Computed values

Q: What does r²SCAN+U give for AgNiGaF6 (P-31c)?
A: The rms displacement along one axis at 298 K (Ag) is 0.125 Å, the rms displacement along one axis at 298 K (Ni) is 0.106 Å, the rms displacement along one axis at 298 K (Ga) is 0.104 Å and the rms displacement along one axis at 298 K (F) is 0.131 Å.

Task: estimate the r²SCAN+U result for CuCr3(PO4)4 (Pm, monoclinic).
Answer: rms displacement along one axis at 298 K (Cu) 0.070 Å, rms displacement along one axis at 298 K (Cr) 0.061 Å, rms displacement along one axis at 298 K (P) 0.061 Å and rms displacement along one axis at 298 K (O) 0.078 Å